[DFT (PBEsol)] Ta in Im-3m, tin–vacancy pair (Sn_Ta–V_Ta), at the global minimum of its migration energy profile (remark: a rival form or path lies close; this method missed its lab check): lowest principal elastic dipole moment (positive sign: defect expands the lattice) = -7.7 eV, intermediate eigenvalue of the elastic dipole tensor (positive for lattice expansion) = -5.9 eV, elastic dipole tensor, max. principal value (> 0 for expansion) = -5.9 eV
[DFT (r2SCAN)] W, oxygen in an interstitial position (O_i), at the global minimum of its migration energy profile (remark: the same calculation in PBEsol missed its lab check): lowest principal elastic dipole moment (positive sign: defect expands the lattice) = 18.1 eV, intermediate eigenvalue of the elastic dipole tensor (positive for lattice expansion) = 19.1 eV, elastic dipole tensor, max. principal value (> 0 for expansion) = 19.1 eV
[DD-r2SCAN] 4H-SiC, boron-vacancy pair (B_Si–V_C), ground-state structure at each charge state q (remark: not checked against measurements): P_min (q = 0), lowest principal value of the elastic dipole tensor Pij (P > 0 for expansion) = -22.1 eV, second-largest principal component of the elastic dipole tensor for charge state 0 (positive if the defect expands the lattice) = -6.1 eV, largest principal value of the elastic dipole tensor in charge state 0 (positive for lattice expansion) = 0.5 eV
[DD-r2SCAN] AlN, gallium-vacancy pair (Ga_Al–V_N), ground-state structure at each charge state q (remark: not checked against measurements): lowest principal value of the force dipole tensor at defect charge q = -1, Fermi level at the top of the valence band (positive when it dilates the crystal) = -1.8 eV, intermediate principal value of the force dipole tensor (elastic dipole, positive for dilation of the crystal) in the -1 charge state, EF at the valence band top = 0.2 eV, highest principal component of the elastic dipole tensor, P_max (charge state -1, Fermi level at the valence band maximum, positive for expansion of the host) = 10.8 eV
[DD-r2SCAN] m-ZrO2, substitutional titanium on the zirconium site (Ti_Zr), ground-state structure at each charge state q (remark: the supercell may bias an open shell's anisotropy; not checked against measurements): lowest principal value of the force dipole tensor at defect charge q = -2, Fermi level at the top of the valence band (positive when it dilates the crystal) = -0.1 eV, intermediate principal value of the force dipole tensor (elastic dipole, positive for dilation of the crystal) in the -2 charge state, EF at the valence band top = 1.0 eV, highest principal component of the elastic dipole tensor, P_max (charge state -2, Fermi level at the valence band maximum, positive for expansion of the host) = 10.2 eV
[DD-r2SCAN] InGaZnO4 in P2/m, substitutional tungsten on the indium site (W_In), cation-ordered supercell, global-minimum configuration found per charge state (remark: the supercell may bias an open shell's anisotropy; not checked against measurements): lowest principal value of the force dipole tensor at defect charge q = +2, Fermi level at the top of the valence band (positive when it dilates the crystal) = -5.8 eV, intermediate principal value of the force dipole tensor (elastic dipole, positive for dilation of the crystal) in the +2 charge state, EF at the valence band top = -1.3 eV, highest principal component of the elastic dipole tensor, P_max (charge state +2, Fermi level at the valence band maximum, positive for expansion of the host) = 9.3 eV
[DFT (r2SCAN)] bixbyite In2O3 in Ia-3, interstitial N, in its lowest form at each charge (remark: the supercell may bias an open shell's anisotropy; not checked against measurements): lowest principal value of the force dipole tensor at defect charge q = +2, Fermi level at the top of the valence band (positive when it dilates the crystal) = 7.0 eV, intermediate principal value of the force dipole tensor (elastic dipole, positive for dilation of the crystal) in the +2 charge state, EF at the valence band top = 13.6 eV, highest principal component of the elastic dipole tensor, P_max (charge state +2, Fermi level at the valence band maximum, positive for expansion of the host) = 19.2 eV
[hybrid DFT (HSE06)] HfZrO4 in Pc, W on Hf's site next to interstitial O, an ordered alloy, in its lowest form at each charge (remark: not checked against measurements): lowest principal value of the force dipole tensor at defect charge q = +2, Fermi level at the top of the valence band (positive when it dilates the crystal) = -8.7 eV, intermediate principal value of the force dipole tensor (elastic dipole, positive for dilation of the crystal) in the +2 charge state, EF at the valence band top = 8.1 eV, highest principal component of the elastic dipole tensor, P_max (charge state +2, Fermi level at the valence band maximum, positive for expansion of the host) = 9.3 eV